| Crystal | Symmetry | System | Method | Reflectivity at 589 nm [%] | Optical constant n at 589 nm | Optical extinction coefficient at a wavelength of 589 nm | Optical constant n at 193 nm | Optical extinction coefficient at a wavelength of 193 nm |
|---|---|---|---|---|---|---|---|---|
| HfTaAl4 | F-43m | point defect Sc_Hf, 1 in every 4 substituted | PBEsol | 56.74 | 4.136 | 3.444 | 1.333 | 2.768 |